Calculated properties

YNi2Si2 (I4/mmm)
functional: DFT-PBEsol
remark: not checked against measurements
total Fermi surface area, summed over both spins: 30.5 Å⁻²
⟨v_F⟩: 5.16 ×10⁵ m/s
N(E_F): 0.675 states/(eV atom)

anti-rutile dititanium nitride
functional: TASK
remark: not checked against measurements
total Fermi surface area, summed over both spins: 23.7 Å⁻²
⟨v_F⟩: 4.35 ×10⁵ m/s
N(E_F): 0.428 states/(eV atom)

δ-Ni3Sb, cell chosen so that a < b
functional: DFT-PBEsol
remark: not checked against measurements
total Fermi surface area, summed over both spins: 35.1 Å⁻²
⟨v_F⟩: 4.25 ×10⁵ m/s
N(E_F): 0.732 states/(eV atom)

LiIrGa2 (Fm-3m)
functional: DFT-PBEsol
remark: not checked against measurements
total Fermi surface area, summed over both spins: 37.9 Å⁻²
⟨v_F⟩: 9.08 ×10⁵ m/s
N(E_F): 0.381 states/(eV atom)